First-principles data

DFT (PBEsol) predicts that yttrium sesquicarbide (space group I-43d) (+2.4% uniaxial strain along [001], other dimensions held) has a density of states within about 0.4 eV of the Fermi level of 0.360 states/eV per atom, an energy relative to the unstrained cell of 5.139 meV/atom and a uniaxial stress, positive in tension of 5.930 GPa.
rVV10 predicts that InAl2B5N8 (space group P3m1) (on the lattice of GaAl2B5N8) has a density of states within about 0.4 eV of the Fermi level of 0.219 states/eV per atom.
HSE06 hybrid DFT predicts that Ti8Co7Ir (space group I4/mmm) (at 16 GPa) has a density of states within about 0.4 eV of the Fermi level of 0.403 states/eV per atom, a spin polarisation near the Fermi level of 60.90 % and a largest spin moment on one atom of 1.681 μB.
SOGGA gives TiNb2WCo2 (space group I4mm) (+3% biaxial strain in the (001) plane) a density of states within about 0.4 eV of the Fermi level of 1.173 states/eV per atom.
vdW-DF3-opt1 predicts that Co4CuSe8 (space group F-43m) (+1.2% uniaxial strain along [001]) has a density of states within about 0.4 eV of the Fermi level of 0.538 states/eV per atom, an energy relative to the unstrained cell of 0.402 meV/atom and a uniaxial stress, positive in tension of 0.751 GPa.
MS0 gives Mn2Ag5Ga (space group P2/m) a density of states within about 0.4 eV of the Fermi level of 0.408 states/eV per atom and a largest spin moment on one atom of 4.170 μB.
WC gives SrCa2Cu9 (space group R-3m) (-1% biaxial strain in the (0001) plane) a density of states within about 0.4 eV of the Fermi level of 0.444 states/eV per atom.
HSE06 hybrid DFT predicts that MnFeCo3Ni3 (space group Cccm) (+2% biaxial strain in the (001) plane, other dimensions held) has a density of states within about 0.4 eV of the Fermi level of 0.267 states/eV per atom, a spin polarisation near the Fermi level of -17.39 % and a largest spin moment on one atom of 3.905 μB.